First-principles data

## V5Ge in Cmmm
DFT-r2SCAN results
E_form: -0.22 eV per atom

## rhombohedral FeLaO3
DFT-r2SCAN results
lattice parameter along the a axis: 5.611 Å
lattice constant c: 13.44 Å
calculated density: 6.599 g/cc
mean nearest-neighbor separation: 2.088 Å
minimum distance from Fe to its nearest neighbors: 2.011 Å
longest Fe–X distance (X = first-shell neighbor): 2.011 Å
experimental value: FeLaO3 (orthorhombic perovskite, Pbnm setting, Pnma): density 6.656 g/cm³ (X-ray density)

## In2MgSe4 in No. 227
PET-OMat-S (machine-learned potential) results
average κ_L at 300 K: 2.358 W m⁻¹ K⁻¹
mean κ_lat of the monoisotopic crystal at T = 300 K: 2.368 W m⁻¹ K⁻¹

## Pb2BiI in R-3m
DFT-r2SCAN results
cell volume per atom: 37.6 Å³/atom

## CdF6LaRb in No. 149
DFT (LDA) results
calculated minimum vertical band gap: 4.872 eV

## BiCa4ClTe2 in No. 139
PET-OMAD-S (machine-learned potential) results
remark: without LO-TO splitting
highest-frequency Γ mode without LO–TO splitting: 187 cm^-1

## CoFeSn4 in No. 97
DFT-PBEsol results
D(E) averaged from about 0.4 eV below to about 0.4 eV above E_F: 0.774 states/eV per atom
DOS spin polarization near E_F: -29.89 %
maximum site-projected spin moment: 1.266 μ_B

## Ba2Ca4HfO8 in No. 139
r²SCAN+rVV10 results
E_form: -3.14 eV per atom